Simulation summary

Within r2SCAN meta-GGA, Au6GaBi (P4/mmm) (remark: elastically unstable) is found to have an elastic stiffness C11 of 122 GPa, an elastic stiffness C12 of 128 GPa, an elastic stiffness C13 of 97.4 GPa, an elastic stiffness C33 of 141 GPa, an elastic stiffness C44 of 26.2 GPa and an elastic stiffness C66 of 36.2 GPa. BaGaAl (C2) was studied in r2SCAN meta-GGA, where its V_zz(Ga) equals -6.97 ×10²¹ V/m², its Ga-site field-gradient asymmetry parameter equals 0.10, its abs(C_Q) for Ga equals 28.8 MHz, its highest-frequency Ga NQR line equals 14.4 MHz, its V_zz(Al) equals -2.35 ×10²¹ V/m² and its Al-site field-gradient asymmetry parameter equals 0.10.